bare NiAl(110) surface, O atom (in Cl3MoO; bonded to Mo, and to Al of the surface) of reacted MoOCl4 (split into Cl3MoO (on Al and Ni) and Cl (on Al and Ni)), θ = 1.08 nm⁻² by RPBE ΔSCF on r2SCAN+rVV10 geometries (remark: not checked against measurements; other products may be lower) -> core-level O 1s binding-energy shift (relative to O bonded to Mo in gaseous MoOCl4, after adding the adsorbate-free surface's work function) -4.17 eV
amorphous InGaZnO4 of low density (5.53 g/cm³), O atom (neighbours Ga at 1.82 Å (which has 4 O), Zn at 2.02 Å (5 O), In at 2.08 Å (5 O); 2.38 Å from the defect) at an O vacancy (charge +2; the missing O was bonded to 1 In and 2 Ga; nearest metals In at 2.3 Å, Ga at 2.5 Å, Zn at 2.9 Å, Ga at 3.1 Å and Ga at 3.5 Å) by HSE06 ΔSCF on r2SCAN geometries (remark: not checked against measurements; a learned potential made the glass; without the cell's charged background, about 0.2 eV higher per unit of positive charge) -> core-level O 1s binding-energy shift (relative to its element's mean in the defect-free film) 0.45 eV
a-In–Ga–Zn–O with cation ratio In:Ga:Zn = 4:2:3, O atom (neighbours In at 2.07 Å (which has 5 O), In at 2.09 Å (4 O), In at 2.20 Å (6 O); 2.55 Å from the defect) at an O vacancy holding one H (charge +1; as H on metal; the missing O was bonded to 3 In; nearest metals In at 2.1 Å, In at 2.2 Å, In at 2.4 Å, In at 3.1 Å and In at 3.2 Å) by LAK ΔSCF on r2SCAN geometries (remark: not checked against measurements; a learned potential made the glass; without the cell's charged background, about 0.2 eV higher per unit of positive charge) -> core-level O 1s binding-energy shift (relative to its element's mean in the defect-free film) -0.12 eV
2×1-reconstructed Si(100) slab with both atoms of every dimer singly H-terminated, O atom (in C2H4O2; bonded to C, and to Si of the surface) of reacted acetic acid (inserted into a surface Si-Si bond), θ = 0.85 nm⁻² by r2SCAN ΔSCF on r2SCAN+rVV10 geometries (remark: not checked against measurements; other products may be lower) -> core-level O 1s binding-energy shift (relative to O bonded to C in gaseous AcOH) -1.78 eV, initial-state part of the O 1s shift (relative to O bonded to C in gaseous AcOH) 0.83 eV, final-state (screening) part of the O 1s shift (relative to O bonded to C in gaseous AcOH) -2.61 eV
a-In–Ga–Zn–O with cation ratio In:Ga:Zn = 1:1:2, O atom (neighbours Ga at 1.80 Å (which has 4 O), Zn at 1.87 Å (4 O), Zn at 1.96 Å (3 O); 2.47 Å from the defect) at an O vacancy holding one H (charge +1; as H on metal; the missing O was bonded to 1 In, 1 Ga and 2 Zn; nearest metals In at 2.0 Å, Zn at 2.3 Å, Zn at 2.4 Å, Ga at 2.7 Å and Zn at 3.5 Å) by r2SCAN ΔSCF (remark: not checked against measurements; a learned potential made the glass; includes a lasting rearrangement of the glass; without the cell's charged background, about 0.2 eV higher per unit of positive charge) -> core-level O 1s binding-energy shift (relative to its element's mean in the defect-free film) 0.27 eV
a-In–Ga–Zn–O with cation ratio In:Ga:Zn = 1:1:4, O atom (neighbours Zn at 1.88 Å (which has 4 O), Zn at 1.92 Å (4 O), In at 2.27 Å (6 O), Zn at 2.47 Å (4 O); 2.57 Å from the defect) at an O vacancy holding one H (charge -1; as H on metal; the missing O was bonded to 4 Zn; nearest metals Zn at 1.1 Å, Zn at 1.6 Å, Zn at 2.2 Å, Zn at 3.2 Å and Zn at 3.3 Å) by HSE06 ΔSCF on r2SCAN geometries (remark: not checked against measurements; a learned potential made the glass; metals trap two of the electrons, and in HSE06 such forms are almost never as stable as charge +1; includes a lasting rearrangement of the glass; without the cell's charged background, about 0.2 eV higher per unit of positive charge) -> core-level O 1s binding-energy shift (relative to its element's mean in the defect-free film) -0.88 eV
amorphous Al2O3 between Mo(110) electrodes with 6.2 more O per nm², added O atom (bonded to 3 Al at 1.75 to 1.91 Å; 3.5 Å into the amorphous Al2O3 from the electrode's outer plane) at interstitial O (3.5 Å into the amorphous Al2O3 from the electrode's outer plane) in a stack by PBEsol ΔSCF on r2SCAN geometries (remark: atoms' shifts narrowly missed their lab check; one small model of the interface; the stack has a lower, rebuilt form; includes a wider rearrangement of the stack; the shift's zero is unsure by a few tenths of an eV) -> core-level O 1s binding-energy shift (relative to the mean line 3 to 5.5 Å from the metal in the amorphous Al2O3 without the defect) -0.19 eV, initial-state part of the O 1s shift (relative to the mean line 3 to 5.5 Å from the metal in the amorphous Al2O3 without the defect) -0.26 eV, final-state (screening) part of the O 1s shift (relative to the mean line 3 to 5.5 Å from the metal in the amorphous Al2O3 without the defect) 0.07 eV
a-In–Ga–Zn–O with cation ratio In:Ga:Zn = 4:1:1, O atom (of a hydroxyl; neighbours Ga at 1.91 Å (which has 4 O), In at 2.24 Å (6 O); H at 0.969 Å; 0.97 Å from the defect) at interstitial H (charge -1; as a hydroxyl; nearest metals Ga at 2.4 Å, In at 2.6 Å, In at 2.7 Å, In at 2.8 Å and In at 3.2 Å) by LAK ΔSCF on r2SCAN geometries (remark: a learned potential made the glass; metals trap two of the electrons, and in HSE06 such forms are almost never as stable as charge +1; includes a lasting rearrangement of the glass; without the cell's charged background, about 0.2 eV higher per unit of positive charge) -> core-level O 1s binding-energy shift (relative to its element's mean in the defect-free film) 1.82 eV
a-In–Ga–Zn–O with cation ratio In:Ga:Zn = 2:1:1, O atom (neighbours Ga at 1.83 Å (which has 4 O), In at 2.19 Å (5 O), In at 2.21 Å (6 O), In at 2.58 Å (6 O)), pristine, quenched model 5 by LAK ΔSCF on r2SCAN geometries (remark: not checked against measurements; a learned potential made the glass) -> core-level O 1s binding-energy shift (relative to its element's mean in the defect-free film) -0.02 eV
amorphous Al2O3 on bixbyite In2O3(001), O atom (bonded to 4 In at 2.12 to 2.22 Å; 7.4 Å into the bixbyite In2O3 from the interface) in a stack by r2SCAN ΔSCF on HSE06 geometries (remark: atoms' shifts narrowly missed their lab check; one small model of the interface) -> core-level O 1s binding-energy shift (relative to the mean line inside the bixbyite In2O3) 0.04 eV
HfO₂ with an interfacial layer of SiO₂ on Si₀.₇₅Ge₀.₂₅(001) strained to match silicon, O atom (bonded to 2 Si at 1.61 to 1.62 Å with an angle of 137°; 4.0 Å from the defect's centre; 2.1 Å into the amorphous SiO2 from the SiO2/HfO2 interface nearest the channel's upper face) at interstitial H (charge -1; 2.2 Å into the amorphous SiO2 from the Si0.75Ge0.25/SiO2 interface at the channel's upper face) in a stack by r2SCAN ΔSCF on HSE06 geometries (remark: atoms' shifts narrowly missed their lab check; one small model of the interface; the alloy is an ordered stand-in; includes a wider rearrangement of the stack; atoms move off their sites) -> core-level O 1s binding-energy shift (relative to the mean line inside the amorphous SiO2 on the channel's upper face without the defect) -0.03 eV
bare (111)-oriented rhodium surface, O atom (in CHO2; bonded to H and C) of reacted HCOOH (split into CHO2 (on Rh) and H (on Rh)), θ = 1.01 nm⁻² by r2SCAN ΔSCF on r2SCAN+rVV10 geometries (remark: not checked against measurements; other products may be lower) -> core-level O 1s binding-energy shift (relative to O bonded to H and C in gaseous HCOOH, after adding the adsorbate-free surface's work function) -2.78 eV, initial-state part of the O 1s shift (relative to O bonded to H and C in gaseous HCOOH, after adding the adsorbate-free surface's work function) 0.47 eV, final-state (screening) part of the O 1s shift (relative to O bonded to H and C in gaseous HCOOH, after adding the adsorbate-free surface's work function) -3.25 eV